Simulation summary

compound & case & theory & remark & area-normalised count of contacts from film hafnium to electrode tungsten [per nm²] & shortest contact distance between film Hf and electrode W atoms [Å] & average Hf(film)–W(electrode) bond length [Å] \\
\hline
ferroelectric o-phase (Pca21) Hf$_{0.5}$Zr$_{0.5}$O$_2$ (001) layer between two grounded W (110) contacts & 8 cation planes thick, ordered alloy, bcc W strained to fit the film, abrupt single-domain model, polarization counted from cubic fluorite, with Ti in place of all the outermost cations at its top interface, polarized away from the top interface, at the interface that the polarization points toward & r²SCAN+rVV10 & not checked against measurements & 15.1 & 2.85 & 3.30 \\